DFT results

HfZr2SiO8 [I-42m] was studied in RPA@r2SCAN, where its energy of mixing from Zr3SiO8 and Hf3SiO8 in the I-42m structure equals 0.475 meV/atom.